O9 Pb3 Ti2 Zr1 in Pmm2, -1% biaxial strain in the (001) plane by r2SCAN meta-GGA -> a-axis length 3.940 Å, lattice parameter b 11.71 Å, lattice parameter c 4.419 Å, density ρ 7.757 g/cm3, ⟨d_NN⟩ 2.018 Å, shortest Ti nearest-neighbour distance 1.758 Å